DFT (r2SCAN) run on rubidium perchlorate (P2_1/m, monoclinic) finished: magnetic moment = 0.0 μB per atom
r2SCAN+rVV10 run on KCaInSb2 (I-4m2) finished: magnetic moment = 0.0 μB per atom
r2SCAN+rVV10 run on potassium fluoborate (P-3m1, trigonal) finished: magnetic moment = 0.0 μB per atom
DFT (r2SCAN) run on Gd1 H1 Te1 (P-6m2, hexagonal) finished: magnetic moment = 0.0 μB per atom
DFT (r2SCAN) run on NaRa2IO6 (R-3m) finished: magnetic moment = 0.0 μB per atom
DFT (PBE) run on In2 Ir1 Rh1 (P4/mmm, tetragonal) finished: magnetic moment = 0.0 μB per atom
DFT (r2SCAN) run on SrB3PO8 (P212121) finished: magnetic moment = 0.0 μB per atom
DFT (r2SCAN) run on Bi1 F6 Li3 (Cmc2_1, orthorhombic) finished: magnetic moment = 0.0 μB per atom
DFT (r2SCAN) run on Cs2FeInF6 (Fm-3m) finished: magnetic moment = 0.0 μB per atom
DFT (r2SCAN) run on BaCu2Te2 (I4/mmm) finished: magnetic moment = 0.0 μB per atom
DFT (r2SCAN) run on Li4 O8 Si3 (P-4, tetragonal) finished: magnetic moment = 0.0 μB per atom
DFT (r2SCAN) run on Li2CoS2 (F-43m) finished: magnetic moment = 0.0 μB per atom